Calculated properties

| crystal | method | remark | result |
|---|---|---|---|
| Nb0.57Hf0.31Ta0.12O2.345 glass | r2SCAN+rVV10 | a learned potential made the glass | mass density ρm 5.840 g cm⁻³; E 73.7 GPa; average coordination number of the cations 5.88; avg. bond length 2.019 Å; energy of formation -3.10 eV atom⁻¹ |
| Ge0.17As0.08Te0.75 glass | r2SCAN+rVV10 | a learned potential made the glass | mass density ρm 5.411 g cm⁻³; E 19.6 GPa; average number of nearest neighbors per atom 2.49; avg. bond length 2.691 Å; energy of formation 0.0832 eV atom⁻¹ |
| Co0.5Fe0.37Ta0.06B0.07 glass | r2SCAN | a learned potential made the glass | mass density ρm 8.992 g cm⁻³; average number of nearest neighbors per atom 12.5; avg. bond length 2.540 Å; energy of formation 0.0622 eV atom⁻¹ |
| Si0.56Mg0.32Y0.12O1.62 glass | r2SCAN with HSE06's shift | a learned potential made the glass | theoretical Tauc gap energy ET 6.43 eV; refractive index (633 nm) 1.609 |